tetragonal V2Pd (#129)
functional: r²SCAN
density of states within about 0.4 eV of the Fermi level: 0.893 states/eV per atom

Pt2Mo-type VNi2
functional: r2SCAN+rVV10
density of states within about 0.4 eV of the Fermi level: 0.803 states/eV per atom

rhombohedral SrPt2Ge (#166)
functional: SOGGA
density of states within about 0.4 eV of the Fermi level: 0.443 states/eV per atom

tetragonal Mg4Ta2Pd3Pt3 (#123), (1,1) superlattice
functional: r²SCAN
density of states within about 0.4 eV of the Fermi level: 0.421 states/eV per atom

tetragonal Pt4CoNi (#129), (2,2) superlattice
functional: r²SCAN
density of states within about 0.4 eV of the Fermi level: 0.836 states/eV per atom
spin polarisation near the Fermi level: -48.50 %
largest spin moment on one atom: 2.241 μB
orbital moment of the most magnetic element: 0.064 μB

cubic LuNbCo4 (#216)
functional: PBEsol
density of states within about 0.4 eV of the Fermi level: 1.263 states/eV per atom

Sc2Hf4AsP (Amm2), 1 + 1 superlattice
functional: LDA
density of states within about 0.4 eV of the Fermi level: 0.838 states/eV per atom

Cr3Mo3Si2 (R32), 1 + 1 superlattice
functional: HSE06
density of states within about 0.4 eV of the Fermi level: 0.420 states/eV per atom